Simulation summary

MgK2SnS4 in P-42m by SevenNet-l3i5 (machine-learned potential) -> formation enthalpy -1.0 eV atom⁻¹
CuSb$_2$Sn$_6$ in P$\bar{6}$2m by PET-OMat-S (machine-learned potential) -> formation enthalpy 0.1 eV atom⁻¹
Ba2EuSb2 in P-3m1 by PET-OMat-S (machine-learned potential) -> formation enthalpy -1.0 eV atom⁻¹
BiCsKLaS$_4$ in P2/m by PBEsol+D3(BJ) (remark: doubtful: it includes the strain energy of another functional's geometry) -> formation enthalpy -1.6 eV atom⁻¹
Ge$_3$HfNb$_2$Si$_3$ in C2 by r2SCAN+SOC -> formation enthalpy -0.4 eV atom⁻¹
CuCN2 in R-3m by PET-OMAD-S (machine-learned potential) -> formation enthalpy 0.3 eV atom⁻¹
BiGaNa in C2/m by LDA (remark: doubtful: it includes the strain energy of another functional's geometry) -> formation enthalpy -0.2 eV atom⁻¹
CaInSn in P6$_3$/mmc by PBEsol -> formation enthalpy -0.5 eV atom⁻¹
Pt$_2$Si in Fm$\bar{3}$m by HSE06 -> formation enthalpy -0.8 eV atom⁻¹ [measured: Pt2Si (I4/mmm): formation enthalpy -213 kJ/mol (298 K)]
Sc6IrCo in I4/mmm by r2SCAN (remark: doubtful: it includes the strain energy of another functional's geometry) -> formation enthalpy -0.4 eV atom⁻¹
NiPdV$_6$ in Pm$\bar{3}$ by RPA@r2SCAN -> formation enthalpy -0.2 eV atom⁻¹
Br$_5$IMoTl$_2$ in I4mm by PBEsol -> formation enthalpy -0.8 eV atom⁻¹